Calculated properties

When the reaction O-H* + MoCl5 → O-MoCl4* + HCl at a full inhibitor layer of phenylphosphonic acid (bound by PhPO3H2 + OH* → PC6H6O3* + H2O; 3.6 per nm²) on amorphous Al2O3 with 7.2 OH per nm² (1.11 nm² cell, gas at 10 Pa) is calculated with transition-state theory on HSE06-D3(BJ)//r2SCAN+rVV10 (remark: not checked against measurements; a higher saddle may lie on the way; one patch of a glass that a learned potential made; other bonds change too; the slab has a lower form; with estimated vibrations), the log₁₀ of the net reaction rate per surface site (s⁻¹) at 250 °C, side reactions ignored is -29.4, the log₁₀ of the net reaction rate per surface site (s⁻¹) at 400 °C, side reactions ignored is -23.4 and the log₁₀ of the net reaction rate per surface site (s⁻¹) at 550 °C, side reactions ignored is -19.6.